- Sc2PtPdGa2 [P-6m2], on the lattice of Ti2PtPdGa2: PBEsol+DMFT largest screened d-shell local moment in the paramagnetic phase 0.000 μB, maximum instantaneous local moment of a d shell 0.779 μB, effective mass enhancement 1.003
- cubic perovskite BaNbO3 [Pm-3m], at 12 GPa: PBEsol+DMFT largest screened d-shell local moment in the paramagnetic phase 0.140 μB, maximum instantaneous local moment of a d shell 1.479 μB, effective mass enhancement 1.200
- tetragonal K2CdTiO4 [#82], shear strain of +3.38% between the [001] and [110] directions: PBEsol+DMFT largest screened d-shell local moment in the paramagnetic phase 0.000 μB, maximum instantaneous local moment of a d shell 1.221 μB
- tetragonal Ti4CoPd [#123]: PBEsol+DMFT largest screened d-shell local moment in the paramagnetic phase 0.377 μB, maximum instantaneous local moment of a d shell 1.671 μB, effective mass enhancement 1.362
- MnCu4S5 [I-4], +2% biaxial strain in the (001) plane: PBEsol+DMFT largest screened d-shell local moment in the paramagnetic phase 1.502 μB, maximum instantaneous local moment of a d shell 2.445 μB, effective mass enhancement 2.669
- orthorhombic MoAg [#51]: PBEsol+DMFT largest screened d-shell local moment in the paramagnetic phase 0.178 μB, maximum instantaneous local moment of a d shell 1.807 μB, effective mass enhancement 1.155
- rhombohedral TiV2CrC4 [#160], at the lattice parameters of ZrV2CrC4: PBEsol+DMFT largest screened d-shell local moment in the paramagnetic phase 0.835 μB, maximum instantaneous local moment of a d shell 2.068 μB, effective mass enhancement 1.551
- hexagonal Pd2Ge [#194]: PBEsol+DMFT largest screened d-shell local moment in the paramagnetic phase 0.028 μB, maximum instantaneous local moment of a d shell 0.753 μB, effective mass enhancement 1.031
- tetragonal Sr2CoH5 [#107]: PBEsol+DMFT largest screened d-shell local moment in the paramagnetic phase 0.129 μB, maximum instantaneous local moment of a d shell 1.222 μB
- hexagonal Mo3VS8 [#187], -0.75% equibiaxial strain in (0001): PBEsol+DMFT largest screened d-shell local moment in the paramagnetic phase 0.464 μB, maximum instantaneous local moment of a d shell 1.810 μB, effective mass enhancement 1.412
- rhombohedral Hf2V3Os [#166]: PBEsol+DMFT largest screened d-shell local moment in the paramagnetic phase 0.179 μB, maximum instantaneous local moment of a d shell 1.882 μB, effective mass enhancement 1.150
- BeFeSi [I4mm], on the lattice of BeOsSi: PBEsol+DMFT largest screened d-shell local moment in the paramagnetic phase 0.139 μB, maximum instantaneous local moment of a d shell 1.645 μB
- Fe6IrPdAl8 [I4/mmm]: PBEsol+DMFT largest screened d-shell local moment in the paramagnetic phase 0.763 μB, maximum instantaneous local moment of a d shell 1.784 μB, effective mass enhancement 1.698
- orthorhombic manganese ditelluride [#64], +1.6% equibiaxial strain in (001): PBEsol+DMFT largest screened d-shell local moment in the paramagnetic phase 3.121 μB, maximum instantaneous local moment of a d shell 3.351 μB
- CaCoPd2Ga4 [R-3m]: PBEsol+DMFT largest screened d-shell local moment in the paramagnetic phase 0.467 μB, maximum instantaneous local moment of a d shell 1.438 μB, effective mass enhancement 1.412
- monoclinic BaCaMn4As4 [#6], +1% equibiaxial strain in (001): PBEsol+DMFT largest screened d-shell local moment in the paramagnetic phase 3.262 μB, maximum instantaneous local moment of a d shell 3.485 μB
- rhombohedral Co3Pt2Fe3 [#166]: PBEsol+DMFT largest screened d-shell local moment in the paramagnetic phase 2.609 μB, maximum instantaneous local moment of a d shell 2.816 μB
- NbCo3Si2 [P4/mmm]: PBEsol+DMFT largest screened d-shell local moment in the paramagnetic phase 0.222 μB, maximum instantaneous local moment of a d shell 1.721 μB, effective mass enhancement 1.433
- tetragonal Zr2MoGe2 [#127], +3% equibiaxial strain in (100), other strain components zero: PBEsol+DMFT largest screened d-shell local moment in the paramagnetic phase 0.094 μB, maximum instantaneous local moment of a d shell 1.754 μB, effective mass enhancement 1.068
- Pd4Ni4Pt [I4/mmm]: PBEsol+DMFT largest screened d-shell local moment in the paramagnetic phase 0.569 μB, maximum instantaneous local moment of a d shell 1.059 μB, effective mass enhancement 2.188
- C16H28CuN2O2 [C2/c], -0.75% biaxial strain in the (100) plane: PBEsol+DMFT largest screened d-shell local moment in the paramagnetic phase 0.815 μB, maximum instantaneous local moment of a d shell 0.924 μB
- monoclinic CoTi2S4 [#12], external pressure of 4 GPa: PBEsol+DMFT largest screened d-shell local moment in the paramagnetic phase 0.711 μB, maximum instantaneous local moment of a d shell 1.531 μB, effective mass enhancement 1.901
- tetragonal FeMn4Ni4 [#139]: PBEsol+DMFT (remark: not the ground state) largest screened d-shell local moment in the paramagnetic phase 1.034 μB, maximum instantaneous local moment of a d shell 2.300 μB, effective mass enhancement 2.021
- tetragonal Re2Co2Pd2GaAl [#115]: PBEsol+DMFT largest screened d-shell local moment in the paramagnetic phase 0.621 μB, maximum instantaneous local moment of a d shell 1.546 μB, effective mass enhancement 1.454
- monoclinic Ti2ZrMoSe8 [#12], +3% equibiaxial strain in (100): PBEsol+DMFT largest screened d-shell local moment in the paramagnetic phase 1.558 μB, maximum instantaneous local moment of a d shell 2.275 μB
- rhombohedral Sc2AlCo3 [#166]: PBEsol+DMFT largest screened d-shell local moment in the paramagnetic phase 0.257 μB, maximum instantaneous local moment of a d shell 1.432 μB, effective mass enhancement 1.377
- monoclinic Fe2PtCu2Ni2 [#12]: PBEsol+DMFT largest screened d-shell local moment in the paramagnetic phase 2.445 μB, maximum instantaneous local moment of a d shell 2.695 μB
- tetragonal MnPt9Au2 [#123], -1.5% equibiaxial strain in (100): PBEsol+DMFT largest screened d-shell local moment in the paramagnetic phase 3.991 μB, maximum instantaneous local moment of a d shell 4.096 μB
- Nb2Co7 [C2/m], at 10 GPa: PBEsol+DMFT largest screened d-shell local moment in the paramagnetic phase 0.349 μB, maximum instantaneous local moment of a d shell 1.740 μB, effective mass enhancement 1.534
- tetragonal Ni3Cd [#139], at the lattice parameters of Ni3Zn: PBEsol+DMFT largest screened d-shell local moment in the paramagnetic phase 0.194 μB, maximum instantaneous local moment of a d shell 0.966 μB, effective mass enhancement 1.857
- tetragonal MnPd [#123]: PBEsol+DMFT largest screened d-shell local moment in the paramagnetic phase 3.848 μB, maximum instantaneous local moment of a d shell 3.947 μB
- cubic manganese monogermanide [#198], uniaxial strain ∥ [001]: +1.5%: PBEsol+DMFT largest screened d-shell local moment in the paramagnetic phase 1.330 μB, maximum instantaneous local moment of a d shell 2.321 μB, effective mass enhancement 2.850